Calculated properties

[r2SCAN+D3(BJ)] VS2H (R3m): directional harmonic mean hole mass ⟨1/mh*⟩⁻¹ = 2.594 m_e
[GGA-PBEsol] ZrTiVN3 (P3m1): cell volume per atom = 9.9 Å3/atom
[optPBE-vdW] EuPt (Cmcm): Fermi velocity averaged over the Fermi surface = 0.529 10⁵ m/s, spin polarization around the Fermi energy = 94.77 %, largest local spin magnetic moment μ_spin = 6.478 μB
[HSE] LuPt2Al (Fm-3m): cell volume per atom = 17.3 Å3/atom